DFT results

## Sc3MgFeCo (R3m), no spin
r²SCAN results
average volume per atom: 17.9 Å^3/atom

## Sr2Ca2MnTiGe2O12 (P1), (1-10) surface
r²SCAN results
surface energy σ: 1.27 J m⁻²